Within DFT-r2SCAN, tetragonal intermetallic ZrPt₅Co₂ in #139 is found to have a density of states within about 0.2 eV of the Fermi energy of 0.643 states/eV per atom, a spin polarization ratio near the Fermi energy of -35.45 %, a GH of 88.83 GPa, a Young's modulus (Voigt–Reuss–Hill average) of 235.7 GPa, a C11 of 320.7 GPa and a C12 of 193.2 GPa.
trigonal Ta₂HfS₂Se₄ in #156 (at 1 GPa) was studied in rev-vdW-DF2, where its density of states within about 0.2 eV of the Fermi energy equals 0.612 states/eV per atom.
Within DFT-r2SCAN, orthorhombic intermetallic HfSn₂ in #63 (+1.5% shear strain between [001] and [010]) is found to have a density of states within about 0.2 eV of the Fermi energy of 0.336 states/eV per atom, a strain energy per atom of 0.837 meV per atom and a shear stress τ of 0.770 GPa.
orthorhombic intermetallic MoPt₂ in #71 (at 12 GPa) was studied in rev-vdW-DF2, where its density of states within about 0.2 eV of the Fermi energy equals 0.582 states/eV per atom and its mean magnitude of the group velocity on the Fermi surface equals 5.603 10⁵ m/s.
Within DFT-r2SCAN, tetragonal intermetallic Al₅WCo₄ in #123 is found to have a density of states within about 0.2 eV of the Fermi energy of 0.550 states/eV per atom.
Within DFT-PBEsol, tetragonal YScSe (yttrium scandium selenide) in #129 is found to have a density of states within about 0.2 eV of the Fermi energy of 0.797 states/eV per atom.
cubic intermetallic Rh₇Ag in #225 was studied in DFT-r2SCAN, where its density of states within about 0.2 eV of the Fermi energy equals 1.458 states/eV per atom, its GH equals 123.4 GPa, its Young's modulus (Voigt–Reuss–Hill average) equals 318.2 GPa, its C11 equals 363.1 GPa, its C12 equals 195.4 GPa and its C44 equals 159.9 GPa.
orthorhombic intermetallic NiCu₂Al₄ in #65 (on the lattice of IrCu2Al4) was studied in MS2, where its density of states within about 0.2 eV of the Fermi energy equals 0.201 states/eV per atom.
monoclinic intermetallic YScTi₄Co₂ in #6 (at 10 GPa) was studied in DFT (LDA) (remark: doubtful: the average over energy may be far from the value at the Fermi level itself, and can even change the other way), where its density of states within about 0.2 eV of the Fermi energy equals 1.197 states/eV per atom.
Within DFT-HSE06, hexagonal Ti₃Ru₃GeSi₂ in #189 is found to have a density of states within about 0.2 eV of the Fermi energy of 0.422 states/eV per atom.
Within DFT (LDA), trigonal Hf₆CN₂ in #162 (-1.5% biaxial strain in the (10-10) plane) is found to have a density of states within about 0.2 eV of the Fermi energy of 0.868 states/eV per atom.
Within DFT-PBEsol, RuPtPdCu in F-43m is found to have a density of states within about 0.2 eV of the Fermi energy of 1.236 states/eV per atom, a mean magnitude of the group velocity on the Fermi surface of 2.325 10⁵ m/s, a spin polarization ratio near the Fermi energy of -19.40 % and a max. atomic spin moment ms of 1.341 μ_B.
Within WC, orthorhombic ordered Ti₁.₅Hf₁.₅V in #71 (at 12 GPa) is found to have a density of states within about 0.2 eV of the Fermi energy of 1.645 states/eV per atom.
tetragonal Ca₂AuCu₄As₃ (calcium gold copper arsenide) in #115 (-1.2% biaxial strain in the (001) plane) was studied in DFT-HSE06, where its density of states within about 0.2 eV of the Fermi energy equals 0.201 states/eV per atom.
Within DFT-PBEsol, tetragonal CrFe₅Si₂ (chromium iron silicide) in #139 (remark: doubtful) is found to have a density of states within about 0.2 eV of the Fermi energy of 0.926 states/eV per atom, a spin polarization ratio near the Fermi energy of 2.30 %, a GH of 119.3 GPa, a Young's modulus (Voigt–Reuss–Hill average) of 308.3 GPa, a C11 of 416.5 GPa and a C12 of 69.74 GPa.
tetragonal CaLaSeS in #99 was studied in HISS, where its density of states within about 0.2 eV of the Fermi energy equals 0.256 states/eV per atom.
Within DFT-r2SCAN, tetragonal YNi₂Ge₂ (yttrium nickel germanide) in #129 (on the lattice of YPt2Ge2) is found to have a density of states within about 0.2 eV of the Fermi energy of 0.624 states/eV per atom.
Within PBEsol+SOC, hexagonal Hf₂GaN (hafnium gallium nitride) in #194 is found to have a density of states within about 0.2 eV of the Fermi energy of 0.294 states/eV per atom.
tetragonal intermetallic MnRh₅Cu₂ in #139 was studied in r²SCAN+rVV10, where its density of states within about 0.2 eV of the Fermi energy equals 1.104 states/eV per atom, its spin polarization ratio near the Fermi energy equals 39.70 % and its max. atomic spin moment ms equals 3.693 μ_B.
Within WC, tetragonal intermetallic Cr₄Al in #87 is found to have a density of states within about 0.2 eV of the Fermi energy of 0.647 states/eV per atom.
Within r²SCAN+rVV10, tetragonal MgInSnSb (magnesium indium tin antimonide) in #99 (+1.5% uniaxial strain along [001]) (remark: doubtful) is found to have a density of states within about 0.2 eV of the Fermi energy of 0.363 states/eV per atom and a mean magnitude of the group velocity on the Fermi surface of 9.969 10⁵ m/s.
Within LDA (VWN), BaAg2Ge2 in I4/mmm is found to have a density of states within about 0.2 eV of the Fermi energy of 0.366 states/eV per atom.
Within r²SCAN+SOC, tetragonal YFeB (yttrium iron boride) in #129 (at 4 GPa) is found to have a density of states within about 0.2 eV of the Fermi energy of 0.736 states/eV per atom, a max. atomic spin moment ms of 1.375 μ_B and a largest orbital moment magnitude on any atom of 0.027 μ_B.
rutile-type WO₂ (-1% biaxial strain in the (100) plane) was studied in DFT-r2SCAN, where its density of states within about 0.2 eV of the Fermi energy equals 0.282 states/eV per atom, its strain energy per atom equals 2.819 meV per atom and its average of the two in-plane principal stresses (tension taken as positive) equals -3.913 GPa.
Within DFT-r2SCAN, monoclinic intermetallic Co₂Pd₂Ni₃ in #8 is found to have a density of states within about 0.2 eV of the Fermi energy of 0.886 states/eV per atom, a spin polarization ratio near the Fermi energy of -72.30 % and a max. atomic spin moment ms of 2.073 μ_B.
Within DFT-PBEsol, cubic intermetallic WCu₇ in #225 is found to have a density of states within about 0.2 eV of the Fermi energy of 1.015 states/eV per atom.
orthorhombic Cu₂CdGeSe₂Te₂ in #42 was studied in DFT-PBEsol, where its density of states within about 0.2 eV of the Fermi energy equals 0.067 states/eV per atom.
Within DFT-PBEsol, tetragonal Hf₂IrGe₂ (hafnium iridium germanide) in #127 (on the lattice of Ta2IrGe2) is found to have a density of states within about 0.2 eV of the Fermi energy of 0.455 states/eV per atom.
orthorhombic ZrCoSi₃ (zirconium cobalt silicide) in #65 was studied in HSE03, where its density of states within about 0.2 eV of the Fermi energy equals 0.244 states/eV per atom.
Within DFT-r2SCAN, tetragonal intermetallic Hf₄PtGa in #97 is found to have a density of states within about 0.2 eV of the Fermi energy of 0.935 states/eV per atom.
Within DFT-r2SCAN, orthorhombic intermetallic WMoIrCu in #25 is found to have a density of states within about 0.2 eV of the Fermi energy of 0.637 states/eV per atom and a mean magnitude of the group velocity on the Fermi surface of 4.293 10⁵ m/s.
Within LDA (VWN), trigonal intermetallic RuCu₂Al₃ in #164 is found to have a density of states within about 0.2 eV of the Fermi energy of 0.309 states/eV per atom.